{"compound": "Ba2Bi2S5", "space_group": "C2/m, no. 12", "method": "r²SCAN+rVV10", "energy separation between the two highest valence bands [eV]": 0.11}
{"compound": "Zr3Cr8Al", "space_group": "P1", "method": "DFT (r2SCAN)", "heat of formation [eV per atom]": 0.12}
{"compound": "CRhV3", "space_group": "C2/m, no. 12", "method": "DFT (r2SCAN)", "average Bader charge of V [e]": 1.08, "average Bader charge of Rh [e]": -1.29, "average Bader charge of C [e]": -1.94}
{"compound": "CaRhIrAl2", "space_group": "P4/nmm", "method": "DFT (r2SCAN)", "N_3d(EF) of Ca in states/(eV·Ca atom)": 0.17, "N_4d(EF) of Rh in states/(eV·Rh atom)": 0.28, "N_5d(EF) of Ir in states/(eV·Ir atom)": 0.34, "N_3p(EF) of Al in states/(eV·Al atom)": 0.32}
{"compound": "Cl8MnSnSr2", "space_group": "P2/m, no. 10", "method": "r²SCAN+U+rVV10", "largest spin magnetic moment in an atom-centered sphere [μB]": 4.52}
{"compound": "RuSi3V12", "space_group": "Pmmm, no. 47", "method": "DFT (r2SCAN)", "ħω_p [eV]": 2.11, "root mean square (RMS) electron velocity on the Fermi surface [×10⁵ m/s]": 1.62, "ρλ [×10⁻¹⁶ Ω m²]": 20.0, "minimum plasma frequency [eV]": 2.07, "maximum plasma energy ħω_p [eV]": 2.17, "ρλ along the most favorable axis [×10⁻¹⁶ Ω m²]": 18.8}
{"compound": "GeMnPd5", "space_group": "P4/mmm, no. 123", "method": "DFT (r2SCAN)", "11 component of the elastic stiffness tensor in Voigt notation [GPa]": 214, "12 component of the elastic stiffness tensor in Voigt notation [GPa]": 126, "13 component of the elastic stiffness tensor in Voigt notation [GPa]": 132, "33 component of the elastic stiffness tensor in Voigt notation [GPa]": 210, "44 component of the elastic stiffness tensor in Voigt notation [GPa]": 70.4, "66 component of the elastic stiffness tensor in Voigt notation [GPa]": 77.3}
{"compound": "Mo4Nb4W3", "space_group": "C2/m, no. 12", "method": "DFT (r2SCAN)", "N_4d(EF) of Nb in states/(eV·Nb atom)": 0.40, "N_5d(EF) of W in states/(eV·W atom)": 0.34, "N_4d(EF) of Mo in states/(eV·Mo atom)": 0.35}